PBEsol+U gives CrMgRbF6 (P312) a maximum atom-resolved spin moment of 2.817 μB. AM05 predicts that Cl on the Se site (Cl_Se) (14-fold site) in La4N2Se3 (C2/c) (sublattice concentration 1/12) (remark: doubtful: it includes the strain energy of another functional's geometry) has an energy of substitution of -0.10 eV.